{"formula": "SiF2 on the Si-terminated (110) surface of Mo3Si", "xc": "rev-vdW-DF2", "ΔE_ZPE upon adsorption [eV]": 0.05, "q_ads (Bader) [e]": -0.13, "change in work function due to adsorption of one adsorbate per 1.35 nm² [eV]": 0.41, "maximum harmonic vibrational wavenumber of the adsorbate [cm-1]": 828}
{"formula": "aqueous-phase oxidation of Ge(OH)3-SiH3 (a cluster representing SiGe) at the Ge-Si bond by the HO2⁻ ion", "case": "3 extra explicit H2O, [etchant] = 1 M, multistep oxidation, not the lowest path found", "xc": "LC-ωPBE-D3(BJ)/SMD//B3LYP-D4", "remark": "this method missed its lab check; ωB97M-V's barriers for Ge and SiGe are far above those from measured etch rates", "overall free-energy barrier ΔG‡ (25 °C, largest climb from the reactants or any earlier minimum) [kJ/mol]": 93.4}
{"formula": "dissociative (e,2e) reaction of gas-phase TeOBr leading to neutral TeBr and the O⁺ ion", "xc": "ωB97M-V//ωB97X-D3(BJ)", "remark": "not checked against measurements", "thermodynamic threshold energy at 0 K [eV]": 17.17}
{"formula": "elementary step TiF4(ads) + H(ads) → TiF3(ads) + HF(ads) on C54-TiSi2(111) with Si termination", "xc": "r²SCAN+rVV10//rev-vdW-DF2", "remark": "the same calculation in rev-vdW-DF2 missed its lab check; the saddle is only one stage's, and another may be higher; DFT didn't follow the whole path", "energy barrier measured from the isolated adsorbed reactants [eV]": 1.48}
{"formula": "CH4* → CH3* + H* on the Si-terminated tetragonal MoSi2(112) surface", "xc": "r²SCAN+rVV10//rev-vdW-DF2", "remark": "not checked against measurements", "energy of reaction with all species adsorbed separately [eV]": -0.94}
{"formula": "Cu (copper)", "sg": "Fm-3m, #225", "case": "under hydrostatic tension", "xc": "r2SCAN meta-GGA", "σ_hyd (tensile, mean linear strain 0.8%) [GPa]": 3.63, "σ_hyd (tensile, mean linear strain 2%) [GPa]": 8.28, "σ_hyd (tensile, mean linear strain 4%) [GPa]": 14.1, "σ_hyd (tensile, mean linear strain 6%) [GPa]": 18.1, "σ_hyd (tensile, mean linear strain 8%) [GPa]": 20.7, "σ_hyd (tensile, mean linear strain 10%) [GPa]": 22.3}
{"formula": "the reaction TiCl4(g) + 9/2 SiH3Cl(g) → TiSi(s) + 3/2 SiHCl3(g) + 2 SiCl2(g) + 6 H2(g)", "xc": "r²SCAN+rVV10//rev-vdW-DF2", "remark": "this method missed its lab check, putting depositions too far uphill", "ΔE_elec of reaction [eV]": 3.14, "reaction free energy at 200 °C with each gas at 1 bar [eV]": 0.76, "reaction free energy at 300 °C with each gas at 1 bar [eV]": 0.33, "reaction free energy at 400 °C with each gas at 1 bar [eV]": -0.12}
{"formula": "low-density non-crystalline InGaZnO4 (mass density 5.24 g/cm³)", "case": "Ga atom (bonded to 4 O at 1.81 to 1.85 Å) (the lower in coupling of 2 such), pristine structure from quench run 8", "xc": "HSE06 on r²SCAN geometries", "remark": "such values missed their lab check; a learned potential made the glass", "⁷¹Ga quadrupolar coupling constant C_Q [MHz]": -7.8}